Calculated properties

Crystal	Space group	System	Theory	Remark	Isotropic HFCC of ²⁹Si [MHz]	Anisotropic ²⁹Si hyperfine constant b (A∥ = a + 2b) [MHz]
diamond cubic Si	Fd-3m	B on Si's site next to interstitial Fe, charge +1, spin 2, about Cs symmetry, nucleus: Si with 1 B at 2.17 Å, 3 Si at 2.37 to 2.47 Å and 1 Fe at 2.54 Å, 2.54 Å from the atom with the most spin, mean of 2 alike	PBEsol on HSE06 geometries	the isotropic part lacks core polarization	-2.56	-1.77